compound & space group & system & theory & result \\
\hline
tetragonal cupric oxide & P4$_{2}$/mmc & +1.2% axial strain in the [001] direction & DFT (r2SCAN) & resistivity times mean free path, ρλ (in the basal plane) 16.18 10⁻¹⁶ Ω m²; resistivity times mean free path, ρλ (along c) 8.009 10⁻¹⁶ Ω m²; energy relative to the unstrained cell 1.238 meV/atom; uniaxial stress, positive in tension 3.142 GPa \\
V2SbS & R3m & - & DFT (r2SCAN) & resistivity times mean free path, ρλ (in the basal plane) 8.187 10⁻¹⁶ Ω m²; resistivity times mean free path, ρλ (along c) 19.00 10⁻¹⁶ Ω m² \\
trigonal Ba$_{2}$Ag & P-3m1 & - & DFT (r2SCAN) & resistivity times mean free path, ρλ (in the basal plane) 26.70 10⁻¹⁶ Ω m²; resistivity times mean free path, ρλ (along c) 20.66 10⁻¹⁶ Ω m² \\
tetragonal SrZn$_{2}$InGa & I4mm & - & DFT (PBEsol) & resistivity times mean free path, ρλ (in the basal plane) 14.25 10⁻¹⁶ Ω m²; resistivity times mean free path, ρλ (along c) 12.74 10⁻¹⁶ Ω m²; Poisson's ratio (Hill average) 0.302; longitudinal speed of sound in a polycrystal 3.765 km/s; transverse speed of sound in a polycrystal 2.007 km/s; elastic Debye temperature 240.0 K \\
BaAg2Al & R-3m & on the lattice of BaCu2Al & DFT (r2SCAN) & resistivity times mean free path, ρλ (in the basal plane) 10.14 10⁻¹⁶ Ω m²; resistivity times mean free path, ρλ (along c) 37.88 10⁻¹⁶ Ω m² \\
tetragonal GeNb$_{2}$SiSb$_{2}$ & P-4m2 & - & DFT (PBEsol) & resistivity times mean free path, ρλ (in the basal plane) 41.27 10⁻¹⁶ Ω m²; resistivity times mean free path, ρλ (along c) 51.99 10⁻¹⁶ Ω m²; Poisson's ratio (Hill average) 0.211; longitudinal speed of sound in a polycrystal 5.881 km/s; transverse speed of sound in a polycrystal 3.558 km/s; elastic Debye temperature 444.6 K \\
rhombohedral lanthanum digermanide & R-3m & - & DFT (PBEsol) & resistivity times mean free path, ρλ (in the basal plane) 13.82 10⁻¹⁶ Ω m²; resistivity times mean free path, ρλ (along c) 24.56 10⁻¹⁶ Ω m² \\
L11 PdAg & - & - & DFT (r2SCAN) & resistivity times mean free path, ρλ (in the basal plane) 8.268 10⁻¹⁶ Ω m²; resistivity times mean free path, ρλ (along c) 13.53 10⁻¹⁶ Ω m² \\
tetragonal WRuCu$_{2}$ & I4/mmm & - & DFT (r2SCAN) & resistivity times mean free path, ρλ (in the basal plane) 7.211 10⁻¹⁶ Ω m²; resistivity times mean free path, ρλ (along c) 19.88 10⁻¹⁶ Ω m² \\
tetragonal Zr$_{2}$AgCu & P4mm & - & DFT (r2SCAN) & resistivity times mean free path, ρλ (in the basal plane) 11.38 10⁻¹⁶ Ω m²; resistivity times mean free path, ρλ (along c) 15.12 10⁻¹⁶ Ω m² \\
tetragonal MgAuZn$_{2}$ & P4/mmm & - & DFT (r2SCAN) & resistivity times mean free path, ρλ (in the basal plane) 8.004 10⁻¹⁶ Ω m²; resistivity times mean free path, ρλ (along c) 8.545 10⁻¹⁶ Ω m² \\
rhombohedral BaPtSn$_{2}$ & R-3m & - & DFT (r2SCAN) & resistivity times mean free path, ρλ (in the basal plane) 16.92 10⁻¹⁶ Ω m²; resistivity times mean free path, ρλ (along c) 41.32 10⁻¹⁶ Ω m² \\